Simulation summary

| Crystal | Symmetry | System | Method | Remark | Result |
|---|---|---|---|---|---|
| a-Ru65O35 | - | melt-quenched, atoms at rest | r2SCAN + Kubo-Greenwood on PBEsol geometries | this method missed its lab check on glasses; not fully relaxed; a learned potential made the glass | residual resistivity 172 μΩ·cm |
| AlTi3 | P63/mmc, hexagonal | site-exchange disorder, long-range order parameter 0.75, where 1 is ordered and 0 random, atoms at rest, averaged over directions | LDA + Kubo-Greenwood on PBEsol geometries | not checked against measurements; unreliable and perhaps mostly an artifact, as the method gives even the perfect crystal a sizable resistivity; the host has few or slow carriers, so it may be off severalfold | residual resistivity ρ_0 183 μΩ·cm |
| HfN | Fm-3m, cubic | Mo randomly substituted for Hf, 2.9 per 100 lattice sites, or 6% of the Hf sites, atoms at rest, averaged over directions | LDA + Kubo-Greenwood on PBEsol geometries | not checked against measurements | residual resistivity ρ_0 26.0 μΩ·cm; residual electrical resistivity normalized by defect concentration 9.0 μΩ cm per % of sites |
| Ir | Fm-3m | randomly placed interstitial O atoms, 2.9 per 100 lattice sites, atoms at rest, averaged over directions | r2SCAN + Kubo-Greenwood on PBEsol geometries | not checked against measurements | residual resistivity ρ_0 14.1 μΩ·cm; residual electrical resistivity normalized by defect concentration 4.9 μΩ cm per % of sites |
| a-TiSi | - | melt-quenched, atoms at rest | r2SCAN + Kubo-Greenwood on PBEsol geometries | this method missed its lab check on glasses; a learned potential made the glass | residual resistivity 203 μΩ·cm |
| LuAl2 | Fd-3m, cubic | Al randomly substituted for Lu, 5.9 per 100 lattice sites, or 18% of the Lu sites, atoms at rest, averaged over directions | LDA + Kubo-Greenwood on PBEsol geometries | not checked against measurements | residual resistivity ρ_0 69.1 μΩ·cm; residual electrical resistivity normalized by defect concentration 12 μΩ cm per % of sites |
| W2N | I41/amd, tetragonal | Si randomly substituted for W, 12.0 per 100 lattice sites, or 18% of the W sites, atoms at rest, averaged over directions | LDA + Kubo-Greenwood on PBEsol geometries | not checked against measurements; many defects may have changed form on relaxing; not fully relaxed | residual resistivity ρ_0 162 μΩ·cm; residual electrical resistivity normalized by defect concentration 14 μΩ cm per % of sites |
| NbSi2 | P6222, hexagonal | Nb randomly substituted for Si, 3.2 per 100 lattice sites, or 5% of the Si sites, atoms at rest, averaged over directions | r2SCAN + Kubo-Greenwood on PBEsol geometries | not checked against measurements | residual resistivity ρ_0 124 μΩ·cm; residual electrical resistivity normalized by defect concentration 39 μΩ cm per % of sites |
| CuAl2 | I4/mcm | randomly placed Cu vacancies, 2.9 per 100 lattice sites, or 9% of the Cu sites, atoms at rest, averaged over directions | r2SCAN + Kubo-Greenwood on PBEsol geometries | not checked against measurements; the extrapolation to zero broadening is over 20% unsure | residual resistivity ρ_0 5.7 μΩ·cm; residual electrical resistivity normalized by defect concentration 2.0 μΩ cm per % of sites |
| ScAl | Pm-3m | randomly placed Sc atoms on Al sites, 6.1 per 100 lattice sites, or 12% of the Al sites, atoms at rest, averaged over directions | r2SCAN + Kubo-Greenwood on PBEsol geometries | not checked against measurements; run without spin, though such a defect may be magnetic | residual resistivity ρ_0 125 μΩ·cm; residual electrical resistivity normalized by defect concentration 20 μΩ cm per % of sites |
| Al3Li | Pm-3m | randomly placed Li vacancies, 5.8 per 100 lattice sites, or 23% of the Li sites, atoms at rest, averaged over directions | LDA + Kubo-Greenwood on PBEsol geometries | not checked against measurements; the extrapolation to zero broadening is over 20% unsure | residual resistivity ρ_0 1.4 μΩ·cm; residual electrical resistivity normalized by defect concentration 0.24 μΩ cm per % of sites |
| RhAl | Pm-3m | randomly placed Rh vacancies, 6.1 per 100 lattice sites, or 12% of the Rh sites, atoms at rest, averaged over directions | LDA + Kubo-Greenwood on PBEsol geometries | not checked against measurements | residual resistivity ρ_0 71.0 μΩ·cm; residual electrical resistivity normalized by defect concentration 12 μΩ cm per % of sites |
| NiAl | Pm-3m | antisite disorder, long-range order parameter 0.75, where 1 is ordered and 0 random, atoms at rest, averaged over directions | r2SCAN + Kubo-Greenwood on PBEsol geometries | not checked against measurements | residual resistivity ρ_0 38.1 μΩ·cm |
| TaC | Fm-3m, cubic | F randomly substituted for C, 2.9 per 100 lattice sites, or 6% of the C sites, atoms at rest, averaged over directions | r2SCAN + Kubo-Greenwood on PBEsol geometries | not checked against measurements | residual resistivity ρ_0 51.4 μΩ·cm; residual electrical resistivity normalized by defect concentration 18 μΩ cm per % of sites |
| AlTi | P4/mmm, tetragonal | site-exchange disorder, long-range order parameter 0.00, where 1 is ordered and 0 random, atoms at rest, averaged over directions | r2SCAN + Kubo-Greenwood on PBEsol geometries | not checked against measurements | residual resistivity ρ_0 162 μΩ·cm |
| Mo | Im-3m, cubic | randomly distributed B interstitials, 3.0 per 100 lattice sites, atoms at rest, averaged over directions | r2SCAN + Kubo-Greenwood on PBEsol geometries | not checked against measurements | residual resistivity ρ_0 16.8 μΩ·cm; residual electrical resistivity normalized by defect concentration 5.6 μΩ cm per % of sites |
| TaSi2 | P6222, hexagonal | randomly distributed Ta vacancies, 12.2 per 100 lattice sites, or 37% of the Ta sites, atoms at rest, averaged over directions | r2SCAN + Kubo-Greenwood on PBEsol geometries | not checked against measurements | residual resistivity ρ_0 187 μΩ·cm; residual electrical resistivity normalized by defect concentration 15 μΩ cm per % of sites |
| AlRe2 | I4/mmm, tetragonal | site-exchange disorder, long-range order parameter 0.74, where 1 is ordered and 0 random, atoms at rest, averaged over directions | PBEsol + Kubo-Greenwood | not checked against measurements; a cell changed shape, which a film might not allow | residual resistivity ρ_0 205 μΩ·cm |
| AlCo | Pm-3m, cubic | randomly distributed O interstitials, 2.8 per 100 lattice sites, atoms at rest, averaged over directions | PBEsol + Kubo-Greenwood | not checked against measurements; the interstitials may not be on their most stable site; another site could change it twofold or more | residual resistivity ρ_0 98.5 μΩ·cm; residual electrical resistivity normalized by defect concentration 35 μΩ cm per % of sites |
| amorphous RhSi | - | melt-quenched, atoms at rest | r2SCAN + Kubo-Greenwood on PBEsol geometries | this method missed its lab check on glasses; the true value may be far higher, owing to localization; not fully relaxed; a learned potential made the glass | residual resistivity 328 μΩ·cm |
| CoSi2 | Fm-3m, cubic | Ge randomly substituted for Si, 2.9 per 100 lattice sites, or 4% of the Si sites, atoms at rest, averaged over directions | PBEsol + Kubo-Greenwood | not checked against measurements; the extrapolation to zero broadening is over 20% unsure; unreliable and perhaps mostly an artifact, as the method gives even the perfect crystal a sizable resistivity | residual resistivity ρ_0 1.1 μΩ·cm; residual electrical resistivity normalized by defect concentration 0.38 μΩ cm per % of sites |
| TiN | Fm-3m, cubic | Al randomly substituted for Ti, 2.9 per 100 lattice sites, or 6% of the Ti sites, atoms at rest, averaged over directions | PBEsol + Kubo-Greenwood | not checked against measurements | residual resistivity ρ_0 12.9 μΩ·cm; residual electrical resistivity normalized by defect concentration 4.5 μΩ cm per % of sites |
| ScAl3 | Pm-3m, cubic | randomly distributed Sc vacancies, 5.8 per 100 lattice sites, or 23% of the Sc sites, atoms at rest, averaged over directions | LDA + Kubo-Greenwood on PBEsol geometries | not checked against measurements | residual resistivity ρ_0 60.0 μΩ·cm; residual electrical resistivity normalized by defect concentration 10 μΩ cm per % of sites |
| NiSi | Pnma, orthorhombic | Pt randomly substituted for Ni, 6.2 per 100 lattice sites, or 12% of the Ni sites, atoms at rest, averaged over directions | LDA + Kubo-Greenwood on PBEsol geometries | not checked against measurements; the extrapolation to zero broadening is over 20% unsure | residual resistivity ρ_0 12.5 μΩ·cm; residual electrical resistivity normalized by defect concentration 2.0 μΩ cm per % of sites |
| a-Rh80B20 | - | melt-quenched, atoms at rest | r2SCAN + Kubo-Greenwood on PBEsol geometries | this method missed its lab check on glasses; a learned potential made the glass | residual resistivity 77.4 μΩ·cm |
| ZrN | Fm-3m, cubic | O randomly substituted for N, 2.9 per 100 lattice sites, or 6% of the N sites, atoms at rest, averaged over directions | PBEsol + Kubo-Greenwood | not checked against measurements | residual resistivity ρ_0 8.0 μΩ·cm; residual electrical resistivity normalized by defect concentration 2.8 μΩ cm per % of sites |
| Al2Au | Fm-3m, cubic | randomly distributed Au vacancies, 5.8 per 100 lattice sites, or 17% of the Au sites, atoms at rest, averaged over directions | r2SCAN + Kubo-Greenwood on PBEsol geometries | not checked against measurements; spin-orbit coupling, which is left out, would probably raise it; many defects may have changed form on relaxing | residual resistivity ρ_0 26.7 μΩ·cm; residual electrical resistivity normalized by defect concentration 4.6 μΩ cm per % of sites |
| Mo3Si | Pm-3n | antisite disorder, long-range order parameter 0.75, where 1 is ordered and 0 random, atoms at rest, averaged over directions | PBEsol + Kubo-Greenwood | not checked against measurements | residual resistivity ρ_0 97.8 μΩ·cm |
| a-W36Si24N40 | - | melt-quenched, atoms at rest | LDA + Kubo-Greenwood on PBEsol geometries | the same calculation in r2SCAN missed its lab check on glasses; the true value may be far higher, owing to localization; such Si-rich glasses come out far too low; a learned potential made the glass | residual resistivity 405 μΩ·cm |
| V3Si | Pm-3n, cubic | randomly distributed V vacancies, 6.2 per 100 lattice sites, or 8% of the V sites, atoms at rest, averaged over directions | r2SCAN + Kubo-Greenwood on PBEsol geometries | not checked against measurements | residual resistivity ρ_0 114 μΩ·cm; residual electrical resistivity normalized by defect concentration 18 μΩ cm per % of sites |
| Al3Ru2 | I4/mmm, tetragonal | randomly distributed Ru vacancies, 6.0 per 100 lattice sites, or 15% of the Ru sites, atoms at rest, averaged over directions | PBEsol + Kubo-Greenwood | not checked against measurements | residual resistivity ρ_0 115 μΩ·cm; residual electrical resistivity normalized by defect concentration 19 μΩ cm per % of sites |
| Ni2Si | Pnma | antisite disorder, long-range order parameter 0.51, where 1 is ordered and 0 random, atoms at rest, averaged over directions | LDA + Kubo-Greenwood on PBEsol geometries | not checked against measurements; the lattice partly rebuilt itself on relaxing; a cell changed shape, which a film might not allow | residual resistivity ρ_0 82.2 μΩ·cm |